Simulation summary

At the HSE06 level, a copper dopant on a gold site (CuAu) in Ba2CaAu (P4/mmm) (1 in 8) shows a DOS near EF (about ±0.4 eV) of 0.883 states/eV per atom.